DFT results

Re<sub>2</sub>Cr (P-3m1), biaxially strained by +2.4% in the (10-10) plane
functional: r2SCAN
near-Fermi-level density of states (DOS, window half-width ≈ 0.2 eV): 1.041 states/eV per atom